Co3AgCu4 (space group Cm)
functional: SevenNet-0 (machine-learned potential)
V/N: 12.4 Å^3/atom

C2H7N3O2 (space group P-1), at 3 GPa
functional: HSE06+D3(BJ)
average electron effective mass: 2.73 m_e

MnCo2Al2Ga2 (space group F222)
functional: LDA
DOS within ~0.4 eV of EF: 0.659 states/eV per atom
DOS spin polarization near EF: -31.76 %
max. atomic spin moment ms: 1.319 μB

CaSc2O4 (space group Fd-3m)
functional: r²SCAN-L
average electron effective mass: 0.92 m_e

PuSi3 (space group P4/mmm)
functional: HISS
net spin moment: 0.00 Bohr magnetons per atom

Heusler FeCo2Ge (space group Fm-3m)
functional: r2SCAN
V/N: 11.6 Å^3/atom

SrCa4MgS6 (space group C2/m)
functional: HSE06
calculated Eg^dir: 4.172 eV
median ħω of optical transitions: 7.739 eV

LN-type ZnSnO3, -0.75% biaxial strain in the (11-20) plane
functional: PBEsol
V/N: 11.2 Å^3/atom

TiNi4Zn2Ge (space group Immm)
functional: optB88-vdW
remark: doubtful: it includes the strain energy of another functional's geometry
total energy with respect to the P4/mmm configuration with 100% unlike-atom pairs: -13.84 meV atom⁻¹

NbVN2 (space group Pmm2), +0.5% uniaxial strain along [010]
functional: SevenNet-0 (machine-learned potential)
V/N: 10.2 Å^3/atom

Y3Ru2Zn4 (space group C2/m), +1% biaxial strain in the (001) plane
functional: HSEsol
DOS within ~0.2 eV of EF: 0.428 states/eV per atom
elastic strain energy: 1.333 meV atom⁻¹
⟨σ∥⟩ (tension positive): 1.106 GPa

Nb5MoSn2 (space group P-4m2)
functional: HSE06
calculated Eg: 0.00 eV

Ti4Mo3 (space group Cm), at 5 GPa
functional: r2SCAN
unit-cell parameter a: 9.938 angstrom
lattice parameter b: 3.147 angstrom
unit cell dimension c: 7.109 angstrom
theoretical density: 7.251 g cm⁻³
mean nearest-neighbor separation: 2.634 angstrom
shortest bond length from Mo to its first coordination sphere: 2.568 angstrom

Nb2Co3Cu (space group R-3m)
functional: revTPSS
remark: doubtful: it includes the strain energy of another functional's geometry
heat of formation: -0.04 eV/atom

Sc3CoGa3Ge2 (space group P-62m), +1.5% uniaxial strain along [1-100]
functional: HSE12s
V/N: 16.8 Å^3/atom

FeCoNi6 (space group Cmcm), +1% biaxial strain in the (010) plane, other dimensions held
functional: PBEsol+DMFT
largest screened d-shell local moment in the paramagnetic phase: 2.574 μB
maximum short-time (τ = 0) d-shell moment: 2.784 μB

GeSb6S10 (space group R-3m), +3% biaxial strain in the (0001) plane, other dimensions held
functional: r²SCAN+rVV10
mean nearest-neighbor separation: 2.725 angstrom
shortest bond length from Ge to its first coordination sphere: 2.749 angstrom
longest Ge bond length in the first coordination shell: 2.749 angstrom

Cr2Ga2SeS5 (space group Cm), spins ferromagnetic
functional: HSEsol
calculated Eg: 1.70 eV

Be4Mg2SeTe5 (space group Cm), at 3 GPa
functional: LAK
calculated Eg^dir: 2.722 eV

YRh2B2C (space group I4/mmm)
functional: r2SCAN
lowest zone-centre optic mode frequency (negative when imaginary): 105.2 cm-1

HfSn2Se6 (space group R-3), +2% biaxial strain in the (0001) plane
functional: LDA
DOS within ~0.2 eV of EF: 0.193 states/eV per atom

Ga2Al2P3Sb (space group R3m)
functional: MS2
remark: doubtful
average electron effective mass: 0.20 m_e

HgSbP (space group R3m)
functional: vdW-DF-C09
heat of formation: 0.13 eV/atom

MoPt4 (space group I4/m)
functional: PET-MAD-S 1.6 (machine-learned potential)
Voigt–Reuss–Hill shear modulus: 108.7 GPa
VRH-averaged elastic modulus E: 284.1 GPa
elastic constant C11: 366.4 GPa
elastic constant C12: 173.6 GPa
elastic constant C13: 195.9 GPa
elastic constant C33: 347.6 GPa

Mg2LuTaO6 (space group R3)
functional: MACE-MPA-0 (machine-learned potential)
heat of formation: -3.20 eV/atom

kesterite Ag2ZnSiS4
functional: PBEsol
εs: 9.3

Ti7Sn (space group I4/mmm), on the lattice of V7Sn
functional: HISS
calculated Eg: 0.00 eV

Ta3PdAu2 (space group P4/mmm)
functional: HSE06
heat of formation: -0.12 eV/atom

CsSnF3 (space group R3c), on the lattice of CsPbF3
functional: HSE06@PBE
calculated Eg: 4.37 eV

Mg4Hg2STe5 (space group P3m1), at 2 GPa
functional: r2SCAN
V/N: 25.0 Å^3/atom

CuCd2GaS4 (space group I-42m)
functional: r2SCAN
hole effective mass (harmonic mean over directions): 0.675 m_e

Sc2Te2ClBr (space group Cm)
functional: r²SCAN+rVV10+SOC
calculated Eg^dir: 2.171 eV